* amorphous InGaZnO4, 24 Ga atoms, melt-quench model no. 2, without defects: LAK on r2SCAN geometries (remark: such values missed their lab check; a learned potential made the glass) mean size of the quadrupole coupling C_Q of ⁷¹Ga (over all) 18.0 MHz, mean size of the quadrupole coupling C_Q of ⁷¹Ga (over the 17 bonded to 4 O) 18.2 MHz, mean size of the quadrupole coupling C_Q of ⁷¹Ga (over the 7 bonded to 5 O) 17.5 MHz
* amorphous mixed oxide of indium, gallium and zinc in the atomic proportions 3:1:2, 12 Ga atoms, melt-quench model no. 2, without defects: r2SCAN with semicore states (remark: such values missed their lab check; a learned potential made the glass) mean size of the quadrupole coupling C_Q of ⁷¹Ga (over all) 18.9 MHz, mean size of the quadrupole coupling C_Q of ⁷¹Ga (over the 6 bonded to 4 O) 20.3 MHz, mean size of the quadrupole coupling C_Q of ⁷¹Ga (over the 5 bonded to 5 O) 16.9 MHz